Simulation summary

CdZn5S3Te3 [P3m1] | LAK | theoretical band gap 0.46 eV
ordered Sn0.75Ge0.25O2 [Pmm2] | HSE06@PBE | theoretical band gap 2.25 eV